Simulation summary

When LaZnPO [P4/nmm] is calculated with PBE, the bulk modulus is 73 GPa.
When Zr₂Nb₃C₂N₃ [R3m] (at 3 GPa) is calculated with r2SCAN, the volumetric change is -1.052 %.